First-principles data

When a short-circuited RuAl(110)/Hf0.5Zr0.5O2(001)/RuAl(110) capacitor with a ferroelectric Pca2_1 film (8 cation planes thick, ordered alloy, CsCl-type RuAl strained to fit the film, abrupt single-domain model, polarization counted from cubic fluorite, with 1/2 H added for each outermost cation at its top interface, polarized toward the top interface, at the interface that the polarization points toward) is calculated with r2SCAN+rVV10 (remark: not checked against measurements), the areal density of contacts from the film's H to the electrode's Ru is 3.8 per nm², the shortest length of contacts from the film's H to the electrode's Ru is 1.66 Å, the mean length of contacts from the film's H to the electrode's Ru is 1.67 Å, the areal density of contacts from the film's O to the electrode's Al is 3.8 per nm², the shortest length of contacts from the film's O to the electrode's Al is 2.00 Å and the mean length of contacts from the film's O to the electrode's Al is 2.02 Å.